Simulation summary

formula & functional & remark & activation barrier from the separately adsorbed reactants [eV] \\
\hline
reaction step from Zn(C$_{2}$H$_{5}$)$_{2}$F* and MoF$_{4}$* to Mo(C$_{2}$H$_{5}$)F$_{4}$* and Zn(C$_{2}$H$_{5}$)F* on the Mo(110) facet & RPBE//rev-vdW-DF2 & a bond is so stretched that an adsorbate may be little more than its pieces; the barrier may be far too high, as the path may not begin at the reactant's lowest pose; only an estimate, as no saddle converged & 1.49 \\